{"formula": "RbLiWO4 (rubidium lithium tungsten oxide)", "sg": "#173", "xc": "B1WC", "calculated band gap [eV]": 6.27}
{"formula": "BiTeF", "sg": "#156", "xc": "HSE06+D3", "calculated band gap [eV]": 1.74}
{"formula": "La3CdO (lanthanum cadmium oxide)", "sg": "#221", "case": "on the lattice of La3ZnO", "xc": "DFT-HSE06", "calculated band gap [eV]": 0.00}
{"formula": "intermetallic Ta4VW", "sg": "#51", "xc": "DFT-HSE06", "calculated band gap [eV]": 0.00}